Compound & Symmetry & Functional & Result \\
\hline
MoTa4C4 & I4/m & r2SCAN & elastic constant C11 572 GPa; elastic constant C12 172 GPa; elastic constant C13 113 GPa; elastic constant C33 690 GPa; elastic constant C44 158 GPa; elastic constant C66 207 GPa \\
Pt2ZnAl & P4/mmm & r2SCAN & elastic constant C11 356 GPa; elastic constant C12 94.7 GPa; elastic constant C13 155 GPa; elastic constant C33 261 GPa; elastic constant C44 74.0 GPa; elastic constant C66 62.1 GPa \\
Ir2TaHfLa & I-4m2 & r2SCAN & elastic constant C11 242 GPa; elastic constant C12 115 GPa; elastic constant C13 114 GPa; elastic constant C33 201 GPa; elastic constant C44 35.1 GPa; elastic constant C66 68.8 GPa \\
HgP2 & Pna21 & r2SCAN & elastic constant C11 110 GPa; elastic constant C12 48.5 GPa; elastic constant C13 44.6 GPa; elastic constant C22 87.8 GPa; elastic constant C23 44.2 GPa; elastic constant C33 93.5 GPa \\
AgNi3Sr2Sb4 & P-4m2 & r2SCAN & elastic constant C11 116 GPa; elastic constant C12 54.7 GPa; elastic constant C13 59.7 GPa; elastic constant C33 121 GPa; elastic constant C44 31.8 GPa; elastic constant C66 32.0 GPa \\
Ca2Pt3ZnAl4 & P-4m2 & r2SCAN & elastic constant C11 129 GPa; elastic constant C12 70.9 GPa; elastic constant C13 96.7 GPa; elastic constant C33 147 GPa; elastic constant C44 29.8 GPa; elastic constant C66 29.5 GPa \\
C14H14AgClN4O6 & C2/c & r2SCAN+rVV10 & elastic constant C44 18.3 GPa; elastic constant C55 14.3 GPa; elastic constant C66 11.2 GPa; elastic constant C15 6.3 GPa; elastic constant C25 4.0 GPa; elastic constant C35 24.5 GPa \\
SnRh2Y2 & C2/c & r2SCAN & elastic constant C46 5.3 GPa \\
V3Ru & Fm-3m & r2SCAN & elastic constant C11 431 GPa; elastic constant C12 146 GPa; elastic constant C44 68.0 GPa \\
Pd2Co & I4/mmm & r2SCAN & elastic constant C11 314 GPa; elastic constant C12 89.3 GPa; elastic constant C13 136 GPa; elastic constant C33 241 GPa; elastic constant C44 93.3 GPa; elastic constant C66 32.1 GPa \\
calcium-ferrite-type Cr2CaO4 & - & r2SCAN+U & elastic constant C44 127 GPa; elastic constant C55 101 GPa; elastic constant C66 101 GPa \\
SnFe8Nb3 & P3m1 & r2SCAN & elastic constant C11 285 GPa; elastic constant C12 104 GPa; elastic constant C13 92.2 GPa; elastic constant C33 279 GPa; elastic constant C44 68.4 GPa; elastic constant C14 2.7 GPa \\